| formula | case | method | remark | dipole potential step (upper vacuum relative to lower vacuum) [mV] | rigid-layer shear mode frequency [cm-1] | wavenumber of the rigid-layer breathing mode [cm-1] | ΔV (electrostatic potential averaged over atomic sites, top layer − bottom layer) [mV] |
|---|---|---|---|---|---|---|---|
| α-In2Se3/α-In2Se3 bilayer (top layer fourfold side up, bottom layer fourfold side down, stacking AbBcA BaCcB) | under a vertical pressure of 4 GPa, sites lettered from the bottom, anions in capitals | rev-vdW-DF2 | not checked against measurements; a layer's own planes slip at some shifts, so it may keep its form only by symmetry | 63.3 | 21.7 | 38.1 | 63.4 |